DFT results

the second intermediate in the aqueous cleavage of the Si-N bond of Si(NH2)(OH)2-NH2 (a cluster model of silicon nitride) by HF with H3PO4, 3 further explicit waters, etchant at 1 mol/L, its parts already together, associative path; at this point: adduct; B3LYP-D4/C-PCM; silicon–nitrogen separation along the bond to the leaving group: 1.949 Å; silicon–fluorine distance in the new bond: 1.705 Å; angle of the new bond relative to the bond to the leaving group: 88 degrees
transition state 2 for Si-N bond breaking by H2O in the silicon nitride model cluster Si(NH<sub>2</sub>)<sub>2</sub>(OH)-NHSiH<sub>3</sub> in water, 6 further explicit waters, in pure water, associative path; at this point: H transfer; B3LYP-D4/C-PCM; silicon–nitrogen separation along the bond to the leaving group: 1.737 Å; absolute value of the imaginary frequency: 756 cm-1
second activated complex formed when an aqueous OH⁻ ion cleaves the silicon–nitrogen bond of the SiCN model compound SiF<sub>3</sub>-N(CH<sub>3</sub>)SiH<sub>3</sub>, 3 further explicit waters, etchant at 1 mol/L, associative path; at this point: H transfer; B3LYP-D4/C-PCM; silicon–nitrogen separation along the bond to the leaving group: 1.898 Å; absolute value of the imaginary frequency: 996 cm-1
second reaction intermediate for hydrolysing the Si–N bond of Si(NH<sub>2</sub>)<sub>3</sub>–NH<sub>2</sub> (a cluster representing silicon nitride) under acid conditions with H<sub>3</sub>O⁺ in water, 2 further explicit waters, etchant at 1 mol/L, associative path; at this point: adduct; B3LYP-D4/C-PCM; silicon–nitrogen separation along the bond to the leaving group: 1.989 Å; silicon–oxygen distance in the new bond: 1.664 Å; angle of the new bond relative to the bond to the leaving group: 92 degrees
third transition state in the aqueous cleavage of the Si-N bond of Si(CH3)(NH2)2-NHSiH3 (a cluster model of SiCN) by two HF, 3 further explicit waters, etchant at 1 mol/L, its parts already together, associative path; at this point: Si-F forms; B3LYP-D4/C-PCM; silicon–nitrogen separation along the bond to the leaving group: 1.735 Å; absolute value of the imaginary frequency: 70 cm-1; Si-F distance (forming bond): 2.663 Å; angle of the bond being formed to the leaving-group bond: 170 degrees
first transition state in the aqueous cleavage of the Si-N bond of Si(CH2SiH3)(OH)2-NHSiH3 (a cluster model of SiCN) by HO2⁻ (keeping its O-O bond), 3 further explicit waters, etchant at 1 mol/L, associative path; at this point: Si-O forms; B3LYP-D4/C-PCM; silicon–nitrogen separation along the bond to the leaving group: 1.724 Å; absolute value of the imaginary frequency: 82 cm-1; Si-O distance (forming bond): 2.506 Å; angle of the bond being formed to the leaving-group bond: 77 degrees
fourth transition state in the aqueous cleavage of the Si-N bond of SiF3-NHSiF3 (a cluster model of silicon nitride) by water, 3 further explicit waters, in pure water, associative path; at this point: Si-N breaks; B3LYP-D4/C-PCM; silicon–nitrogen separation along the bond to the leaving group: 2.371 Å; absolute value of the imaginary frequency: 112 cm-1
fourth TS on the aqueous pathway for H<sub>2</sub>F<sub>3</sub>⁻-induced Si–N bond cleavage in the Si(NH<sub>2</sub>)<sub>2</sub>(OH)–N(SiH<sub>3</sub>)<sub>2</sub> cluster representing silicon nitride, 3 further explicit waters, etchant at 1 mol/L, associative path; at this point: H transfer; B3LYP-D4/C-PCM; silicon–nitrogen separation along the bond to the leaving group: 1.938 Å; absolute value of the imaginary frequency: 433 cm-1
the first intermediate in the aqueous cleavage of the Si-N bond of Si(NHSiH3)(OH)2-NHSiH3 (a cluster model of silicon nitride) by HF2⁻, 3 further explicit waters, etchant at 1 mol/L, associative path; at this point: adduct; B3LYP-D4/C-PCM; silicon–nitrogen separation along the bond to the leaving group: 1.737 Å; silicon–fluorine distance in the new bond: 1.787 Å; angle of the new bond relative to the bond to the leaving group: 88 degrees
the third transition state in the aqueous cleavage of the Si-N bond of Si(OH)2F-NHSiH3 (a cluster model of silicon nitride) by HF2⁻ with NH4⁺, 3 further explicit waters, etchant at 1 mol/L, its parts already together, associative path; at this point: Si-N breaks; B3LYP-D4/C-PCM; silicon–nitrogen separation along the bond to the leaving group: 2.391 Å; absolute value of the imaginary frequency: 128 cm-1
first transition state in the aqueous cleavage of the Si-N bond of SiCl(OH)2-NHSiH3 (a cluster model of nitride with leftover Cl) by H3PO4 with H3O⁺, 3 further explicit waters, etchant at 1 mol/L, its parts already together, associative path; at this point: Si-O forms; B3LYP-D4/C-PCM; silicon–nitrogen separation along the bond to the leaving group: 1.834 Å; absolute value of the imaginary frequency: 118 cm-1; Si-O distance (forming bond): 2.339 Å; angle of the bond being formed to the leaving-group bond: 74 degrees
sixth transition state in the aqueous cleavage of the Si-N bond of Si(NH2)3-N(CH3)SiH3 (a cluster model of SiCN) by HF with H3O⁺, 3 further explicit waters, etchant at 1 mol/L, its parts already together, associative path; at this point: H transfer; B3LYP-D4/C-PCM; silicon–nitrogen separation along the bond to the leaving group: 1.992 Å; absolute value of the imaginary frequency: 992 cm-1
aqueous-phase Si(OH)<sub>3</sub>-NHSi(NH<sub>2</sub>)<sub>3</sub>, before any attack on the bond shown by the dash; B3LYP-D4/C-PCM; silicon–nitrogen separation along the bond to the leaving group: 1.709 Å
the second transition state in the aqueous cleavage of the Si-N bond of SiCl(OH)2-NHSiH3 (a cluster model of nitride with leftover Cl) by HF2⁻ with NH4⁺, 3 further explicit waters, etchant at 1 mol/L, its parts already together, associative path; at this point: 2 H transfers; B3LYP-D4/C-PCM; silicon–nitrogen separation along the bond to the leaving group: 1.800 Å; absolute value of the imaginary frequency: 999 cm-1
second transition state in the aqueous cleavage of the Si-N bond of Si(NH<sub>2</sub>)<sub>3</sub>-NH<sub>2</sub> (a cluster model of silicon nitride) by acid hydrolysis with H<sub>3</sub>O⁺, no further explicit waters, etchant at 1 mol/L, associative path; at this point: Si-N breaks; B3LYP-D4/C-PCM; silicon–nitrogen separation along the bond to the leaving group: 2.838 Å; absolute value of the imaginary frequency: 132 cm-1
first transition state in the aqueous cleavage of the Si-N bond of Si(NH2)2-NH in the ring Si(NH2)2NH(SiH2NH)3 (a cluster model of silicon nitride) by H3PO4, 3 further explicit waters, etchant at 1 mol/L, associative path; at this point: Si-O forms; B3LYP-D4/C-PCM; silicon–nitrogen separation along the bond to the leaving group: 1.714 Å; absolute value of the imaginary frequency: 57 cm-1; Si-O distance (forming bond): 3.070 Å; angle of the bond being formed to the leaving-group bond: 87 degrees
the product complex of the gas-phase reaction Si(CH3)3(NHSi(CH3)3) + Si(NH2)(OSiH3)3 → Si(CH3)3(NH2) + Si(CH3)3(NHSi(OSiH3)3), singlet; second reactant: a molecular model of an amino group on oxide; surface modeled: silicon oxynitride; ωB97X-D3(BJ); Si-N distance, longer of the reaction's new bonds: 1.75 Å; Si–N bond order (Mayer) for the longer of the bonds formed in the reaction: 1.07
product complex of the gas-phase reaction Mo(N(CH3)2)4 + SiH(NH2)3 → MoH(N(CH3)2)3 + Si(NH2)3(N(CH3)2), singlet; second reactant: a molecular model of a hydride on nitride; surface modeled: silicon nitride; ωB97X-D3(BJ); d(Si–N) for the bond formed by the reaction: 1.71 Å; silicon-nitrogen bond order from Mayer analysis for the bond that the reaction forms: 1.17
TS1 for cleavage of the Si–N bond of Si(OH)<sub>3</sub>–NHSiH<sub>3</sub> (silicon nitride cluster model) by aqueous HF, 1 further explicit water, etchant at 1 mol/L, associative path; at this point: Si-F forms; B3LYP-D4/C-PCM; silicon–nitrogen separation along the bond to the leaving group: 1.845 Å; absolute value of the imaginary frequency: 197 cm-1; Si-F distance (forming bond): 2.342 Å; angle of the bond being formed to the leaving-group bond: 74 degrees
gas-phase protolysis Si(CH3)(N(CH3)2)(NH2)2 + NH3 → Si(N(CH3)2)(NH2)3 + CH4; ωB97X-D3(BJ); r(Si–N) for the bond formed in the first product: 1.72 Å; Mayer's bond order for the new silicon-nitrogen bond in the first-listed product: 1.22; q_Si (Hirshfeld, product 1): 0.47 e; new H–C bond length in the second product: 1.10 Å; Mayer bond order of the second product's new hydrogen–carbon bond: 1.00
second intermediate in the cleavage of the Si–N bond of the SiCN cluster model SiF<sub>3</sub>-NHCH<sub>3</sub> by HF<sub>2</sub>⁻ in aqueous solution, 3 further explicit waters, etchant at 1 mol/L, associative path; at this point: adduct; B3LYP-D4/C-PCM; silicon–nitrogen separation along the bond to the leaving group: 1.907 Å